Computed values

Compound; Space group; System; Functional; Result
Sm5Ru2; C2/c; -; DFT-PBE; volume 27.5 Å³ per atom
NiTcF6; R-3; -; r2SCAN+U; energy of formation -2.43 eV per atom
Ba2MnO6Rh; Fm-3m; -; r2SCAN+U; bulk modulus 116 GPa
CaWMoO7; P1; -; DFT-r2SCAN; "density 4.45 g/cm³; cohesive energy 6.04 eV/atom"
PoSb2Te2; R-3m; -; r2SCAN+D4; volume 33.8 Å³ per atom
ThP2; Pnma; -; r2SCAN+rVV10; volume 21.8 Å³ per atom
CoHfW; Imma; no spin; DFT-r2SCAN; volume 15.7 Å³ per atom
GeO5Sr3; I4cm; -; DFT-r2SCAN; electronic permittivity by r2SCAN 3.42